Calculated properties

Formula & Case & Functional & Remark & Result \\
\hline
amorphous GaZnO_x (Ga/Zn = 2/1) & O atom (bonded to 3 Ga; to 3 Ga and 1 Zn without the defect; 3.35 Å from the defect) at an O vacancy (charge +2; the missing O was bonded to 2 Ga and 1 Zn; nearest metals Zn at 2.6 Å, Ga at 2.9 Å, Ga at 3.0 Å, Ga at 3.1 Å and Ga at 3.2 Å) & LAK on r2SCAN geometries & such values missed their lab check; a learned potential made the glass & C_Q(¹⁷O) 3.94 MHz \\
the reaction SiOC(CH3)(CHC(CH3)(O))* → acac* + Si* on Si-terminated PtSi(011) (axes b < a < c) & acac: acetylacetonate & harmonic transition-state theory on r2SCAN+rVV10//rev-vdW-DF2 & the same calculation in rev-vdW-DF2 missed its lab check on barriers; the barrier may be too low, as DFT didn't follow the whole path; a much lower path may exist & log10(kf/s⁻¹) at 200 °C -1.0; log10(kf/s⁻¹) at 300 °C 1.6; log10(kf/s⁻¹) at 400 °C 3.4; log10 of the backward rate constant in site⁻¹ s⁻¹ at 300 °C and unit coverages 2.4 \\
heavily doped GaAs (F-43m) with 3.7% substitution of Ga by Si ([Si] = 8.1×10²⁰ cm⁻³) & periodically doped with neutral impurities, r2SCAN cell parameters from before doping, excluding SOC & TASK on r2SCAN geometries & not checked against measurements & band velocity at EF normalised to the undoped value after correction for band folding by the dopant array 1; unfolded spectral weight at the Fermi level 80 %; site-projected band weight on Si (Fermi surface) 8.8 %; pre-doping band weight on the replaced atom at EF 2.3 % \\
bare Cu(111) & tricarbonyl(trimethylenemethane)ruthenium adsorbed on a full inhibitor layer of pyridine (bound by pyridine → C5H4N* + ½ H2; 4.7 per nm²), less one molecule per cell,, 1.48 nm² cell & transition-state theory on r2SCAN+rVV10 & not checked against measurements; with estimated vibrations & activation energy of non-dissociative desorption at 250 °C (Arrhenius) 0.48 eV; log10 A (s⁻¹), molecular desorption, 250 °C 17.6; base-10 logarithm of the rate constant for desorption of the intact molecule in s⁻¹ at 150 °C 11.8; base-10 logarithm of the rate constant for desorption of the intact molecule in s⁻¹ at 250 °C 12.9 \\
m-zirconia & complex formed by an O interstitial and an O interstitial, most stable configuration of each charge state & DD-r2SCAN & not checked against measurements & V_rel (q = +1, EF = VBM) 9.4 Å³; relaxation volume for q = +1, EF at the CBM 9.7 Å³ \\
a-InGaZnO (In:Ga:Zn = 1:3:2) & O atom (bonded to 1 In, 1 Ga and 1 Zn at 1.83 to 2.04 Å), quenched, defect-free, sample ID 5 & LAK on r2SCAN geometries & such values missed their lab check; a learned potential made the glass & C_Q(¹⁷O) -4.25 MHz \\
a-InGaZnO (In:Ga:Zn = 1:4:1) & O atom (bonded to 1 In and 2 Ga at 1.83 to 2.06 Å), quenched, defect-free, sample ID 1 & r2SCAN & such values missed their lab check; a learned potential made the glass; the sign means little, as η is near 1 & C_Q(¹⁷O) 4.45 MHz; asymmetry ηQ of the quadrupole coupling tensor 0.92 \\
the aqueous cleavage of the Al-N bond of Al(OH)2(H2O)-NHAl(OH)2(H2O) (a cluster model of AlN) by HCl & 3 further explicit waters, etchant at 1 mol/L, its parts already together, a path on which the metal first binds the new group & ωB97M-V/C-PCM//B3LYP-D4 & this method missed its lab check; the change with temperature is unreliable; the metal has fewer neighbors than in many solids, so may react far more easily than its film; the metal may hold too few waters; ωB97M-V's barriers on metals are below measured ones; forms with a further bridge, which can be much lower, were left out & log10 of the pseudo-first-order Eyring rate constant per bond in s⁻¹ at 80 °C and 1 mol/L preassociated etchant 6.7 \\